With r2SCAN ΔSCF on r2SCAN+rVV10 geometries, we obtain for a surface Al atom (bonded to 3 O, and to S of the adsorbate; level with the adsorbate-free surface's top heavy atom) beside reacted H2S (split into SH (on Al) and H (on O)) on pristine am-Al2O3 surface (coverage 0.90 × 10¹⁴ cm⁻²) (remark: its lab check passed, but had no case like this; one small patch, and a learned potential made the glass; its calibration, in a metal, may not carry over; other products may be lower) an Al 2p3/2 core-electron binding energy (CEBE) from the adsorbate-free substrate's vacuum level on a scale anchored to one measured line of 79.58 eV.